Simulation summary

crystal & case & method & remark & result \\
\hline
fluorinated α-Al$_2$O$_3$(0001) with 15.3 F/nm² & ligand transfer F* + SiBr4 → Br* + SiFBr3, which hands Br to a top Al atom (originally bonded to 3 O and 3 F), 1.37 nm² surface cell & RPBE//r2SCAN+rVV10 & r2SCAN+rVV10 missed its lab check on barriers; a higher saddle may lie on the way; a surface atom is also pulled from its site & activation barrier (from the adsorbed state) 2.50 eV; transition-state energy (relative to the separated reactants) 2.69 eV; reverse barrier (from the adsorbed products) 0.79 eV; overall barrier (largest rise from any state to a later one, desorption included) 2.69 eV \\
Si(100)-(2×1), with one H on each dimer atom & reaction Si-H* + AlMeCl2 → Si-AlCl2* + CH4 (ligand exchange on a hydrogen-ended surface), 1.18 nm² cell & HSE06-D3(BJ)//r2SCAN+rVV10 with a CCSD(T) cluster correction & not checked against measurements & activation barrier (from the adsorbed state) 1.61 eV; transition-state energy (relative to the separated reactants) 0.90 eV; reverse barrier (from the adsorbed products) 1.74 eV; overall barrier (largest rise from any state to a later one, desorption included) 1.61 eV \\
Pd(111) with 1.0×10¹⁴ Br/cm² on its terrace & etch step *PdBr + *Br → PdBr2(g) (the Pd is an adatom, and takes Br from the terrace), 1.05 nm² surface cell & r2SCAN+rVV10 & not checked against measurements; a higher saddle may lie on the way; another form of the site takes a further ligand with no barrier; r2SCAN+rVV10's magnetism here may be an artefact; the saddle may be that of another motion & activation barrier 0.04 eV; reverse barrier (from the adsorbed products) 0.17 eV \\
H-terminated GaN(000$\bar{1}$) & reaction SiH2Cl2(g) + H* → SiH2Cl* + HCl(g) (exchange with a surface group; the molecule's Cl atom bonds to the surface group's H atom, and the rest of the molecule stays on the surface) at a surface N atom, 0.75 ML H coverage, 1.05 nm² surface cell & ωB97M-V//r2SCAN+rVV10 & not checked against measurements; the products lie above the transition state; the saddle covers only part of the step & activation barrier (from the adsorbed state) 0.06 eV; transition-state energy (relative to the separated reactants) -1.68 eV; overall barrier (largest rise from any state to a later one, desorption included) 1.94 eV \\
hydroxylated α-cristobalite SiO$_2$(101) with 4.9 single silanols per nm² & reaction O-SiHMe(OEt)* + O3 → O-SiMe(OEt)(OOOH)* (oxidant's insertion; following O-H* + SiHMe(OEt)2 → O-SiHMe(OEt)* + EtOH; the grafted Si is bonded to one O of the surface), 1.63 nm² surface cell & RPBE//r2SCAN+rVV10 & not checked against measurements; one determinant describes ozone poorly & activation barrier (from the adsorbed state) 0.02 eV; transition-state energy (relative to the separated reactants) 0.24 eV; reverse barrier 3.08 eV; overall barrier (largest rise from any state to a later one) 0.24 eV \\
bare r-SnO$_2$(110) (r = rutile) & ligand transfer O* + TiF4 → O-TiF3* + F*, which hands F to a top Sn atom (originally bonded to 5 O), 1.29 nm² surface cell & rev-vdW-DF2//r2SCAN+rVV10 & not checked against measurements; a higher saddle may lie on the way; sensitive to the slab's thickness; the saddle may be that of another motion & activation barrier (from the adsorbed state) 0.26 eV; transition-state energy (relative to the separated reactants) -1.44 eV; reverse barrier 0.13 eV; overall barrier (largest rise from any state to a later one) 0.26 eV \\
Ge(111) capped by a monolayer of F, one on each topmost Ge & etch step (*Ge)3GeF + H2O(g) → (*Ge)3Ge(OH) + HF(g) (H2O replacing F), 1.25 nm² surface cell & rev-vdW-DF2//r2SCAN+rVV10 & r2SCAN+rVV10 missed its lab check on barriers & activation barrier (from the adsorbed state) 0.54 eV; transition-state energy (relative to the separated reactants) 0.08 eV; reverse barrier (from the adsorbed products) 0.34 eV; overall barrier (largest rise from any state to a later one, desorption included) 0.59 eV \\
a-Si$_2$N$_2$O (1.7 NH$_2$ nm⁻², 3.4 OH nm⁻², 3.4 NH nm⁻²) & etch step (*O)Si(OH)3 + H2O(g) → *OH + Si(OH)4(g) (H2O breaking the last Si-O back bond; once the site has reacted with 2 H2O), at the Si atom initially coordinated to four O atoms at 1.62, 1.62, 1.63 and 1.63 Å, breaking the 1.62 Å bond, 1.18 nm² supercell & rev-vdW-DF2//r2SCAN+rVV10 & r2SCAN+rVV10 missed its lab check on barriers; its edge-sharing tetrahedra may be unusually reactive; one patch of a glass that a learned potential made; one site of one small amorphous model; the surface is metastable, as it has a lower form & activation barrier (from the adsorbed state) 1.46 eV; transition-state energy (relative to the separated reactants) 0.93 eV; reverse barrier (from the adsorbed products) 1.09 eV \\
β-Si$_3$N$_4$(0001) with NH$_2$ and NH coverages of 6.0 and 6.0 nm⁻² & etch step (*N)2(*NH)SiH + HF(g) → (*N)2(*NH)SiF + H2(g) (HF replacing H), 1.50 nm² surface cell & rev-vdW-DF2//r2SCAN+rVV10 & r2SCAN+rVV10 missed its lab check on barriers & activation barrier (from the adsorbed state) 1.74 eV \\
β-ZrF$_4$(100) with one added ZrF$_4$ unit & ligand transfer F* + NbCl5 → Cl* + NbFCl4, which hands Cl to the added Zr atom (originally bonded to 6 F), 1.54 nm² surface cell & HSE06-D3(BJ)//r2SCAN+rVV10 & r2SCAN+rVV10 missed its lab check on barriers; a higher saddle may lie on the way; a lower path may exist & activation barrier (from the adsorbed state) 0.35 eV; transition-state energy (relative to the separated reactants) -0.69 eV; reverse barrier (from the adsorbed products) 0.40 eV; overall barrier (largest rise from any state to a later one, desorption included) 1.15 eV \\
4H-SiC(0001):H (1 H per top Si) & etch step (*C)3Si• + CH3F(g) → (*C)3SiF + CH3(g) (the dangling bond taking F from CH3F), 0.98 nm² surface cell & rev-vdW-DF2//r2SCAN+rVV10 & r2SCAN+rVV10 missed its lab check on barriers; a barrierless path may exist; on the hexagonally stacked one of this polytype's two terraces; semilocal DFT tends to lower or remove radicals' barriers & activation barrier (from the adsorbed state) 0.43 eV; transition-state energy (relative to the separated reactants) 0.30 eV; reverse barrier (from the adsorbed products) 1.94 eV \\
monolayer WSe2 & etch step ClF3(g) → ClF2 (near the surface, with no covalent bond to it) + F (on 1 Se), where the ClF2 is held as an anion (ClF3 breaking its Cl-F bond), 1.51 nm² surface cell & RPBE//r2SCAN+rVV10 & not checked against measurements & activation barrier (from the adsorbed state) 0.04 eV; transition-state energy (relative to the separated reactants) 0.03 eV; reverse barrier 0.13 eV \\
Ge(001) surface with a 2×1 surface unit cell and Cl termination & reaction P(SiH3)3(g) + Cl* → P(SiH3)2* + SiH3Cl(g) (exchange with a surface group; the two bonds swap partners) at a surface Sn atom next to Ge, 2.56 nm² surface cell & HSE06-D3(BJ)//r2SCAN+rVV10 & not checked against measurements & activation barrier (from the adsorbed state) 0.72 eV; transition-state energy (relative to the separated reactants) -0.06 eV; reverse barrier (from the adsorbed products) 0.72 eV; overall barrier (largest rise from any state to a later one, desorption included) 0.72 eV \\
bare anatase TiO2(101) & reaction N2H4 → NHNH2* + H* (dissociative adsorption), 1.16 nm² cell & r2SCAN+rVV10 & this method missed its lab check on barriers; a higher saddle may lie on the way & activation barrier (from the adsorbed state) 1.11 eV; transition-state energy (relative to the separated reactants) -0.36 eV; reverse barrier 0.20 eV \\
OH-terminated amorphous InGaZnO$_4$ (6.9 OH nm⁻²) & reaction O-H* + Sn(tBu)(NMe2)3 → O-Sn(tBu)(NMe2)2* + HNMe2 (first ligand exchange), 1.16 nm² supercell & RPBE//r2SCAN+rVV10 & r2SCAN+rVV10 missed its lab check on barriers; a barrierless path may exist; one patch of a glass that a learned potential made & activation barrier (from the adsorbed state) 0.51 eV; transition-state energy (relative to the separated reactants) 1.06 eV; reverse barrier (from the adsorbed products) 0.74 eV; overall barrier (largest rise from any state to a later one, desorption included) 1.06 eV \\
Si$_{0.5}$Ge$_{0.5}$(100) with coadsorbed OH (on every dimer Si) and H (on every dimer Ge) in an alternating-side pattern along the row & etch step (*GeH)(*Si)2Si(OH) + HCl(g) → (*GeH)(*Si)2SiCl + H2O(g) (HCl replacing OH), reacting Si initially bonded to O (1.66 Å), Si (2.35 Å), Si (2.36 Å) and Ge (2.47 Å), breaking the 1.66 Å bond, cell area 1.22 nm² & RPBE//r2SCAN+rVV10 & r2SCAN+rVV10 missed its lab check on barriers; one random arrangement of the alloy & activation barrier (from the adsorbed state) 0.90 eV; transition-state energy (relative to the separated reactants) 0.77 eV; reverse barrier (from the adsorbed products) 0.90 eV \\